amorphous phase of In-Ga-Zn-O with 5:1:3 cation stoichiometry, O atom (of those within 4 Å) whose 1s level changes most at an O vacancy (charge 0) / LAK with a full core hole on r2SCAN geometries (remark: such values missed their lab check; a learned potential made the glass; some sites may ionize in a larger cell; some sites aren't minima in HSE06) / shift of the centroid of the O K-edge absorption (relative to the same atom without the defect, mean over 21 sites): -0.03 eV / shift of the centroid of the O K-edge absorption (relative to the same atom without the defect, lowest of 21 sites): -0.39 eV / shift of the centroid of the O K-edge absorption (relative to the same atom without the defect, highest of 21 sites): 0.21 eV / scatter (1σ) of the shift of the centroid of the O K-edge absorption (over 21 sites): 0.18 eV / shift of the centroid of the O K-edge absorption (relative to the same atom without the defect, mean over the 6 sites where it's bonded to 2 In and 1 Ga): 0.00 eV / shift of the centroid of the O K-edge absorption (relative to the same atom without the defect, mean over the 5 sites where it's bonded to 3 In and 1 Zn): -0.08 eV
amorphous phase of In-Ga-Zn-O with 1:3:2 cation stoichiometry, O atom (of those within 4 Å) whose 1s level changes most at an O vacancy (charge +2) / r2SCAN with half a core hole (remark: such values missed their lab check; a learned potential made the glass; some sites include a lasting rearrangement of the glass) / shift of the centroid of the O K-edge absorption (relative to the same atom without the defect, mean over 33 sites): -0.16 eV / shift of the centroid of the O K-edge absorption (relative to the same atom without the defect, lowest of 33 sites): -0.78 eV / shift of the centroid of the O K-edge absorption (relative to the same atom without the defect, highest of 33 sites): 0.47 eV / scatter (1σ) of the shift of the centroid of the O K-edge absorption (over 33 sites): 0.26 eV
amorphous InGaZnO4 quenched at 270 K/ps, O atom (of those within 4 Å) whose 1s level changes most at an O vacancy (charge +2) / LAK with a full core hole on r2SCAN geometries (remark: such values missed their lab check; a learned potential made the glass; some sites aren't minima in HSE06; some sites include a lasting rearrangement of the glass) / shift of the centroid of the O K-edge absorption (relative to the same atom without the defect, mean over 34 sites): -0.03 eV / shift of the centroid of the O K-edge absorption (relative to the same atom without the defect, lowest of 34 sites): -0.94 eV / shift of the centroid of the O K-edge absorption (relative to the same atom without the defect, highest of 34 sites): 0.56 eV / scatter (1σ) of the shift of the centroid of the O K-edge absorption (over 34 sites): 0.32 eV / shift of the centroid of the O K-edge absorption (relative to the same atom without the defect, mean over the 4 sites where it's bonded to 2 In and 1 Ga): -0.10 eV / shift of the centroid of the O K-edge absorption (relative to the same atom without the defect, mean over the 3 sites where it's bonded to 2 In and 2 Zn): 0.06 eV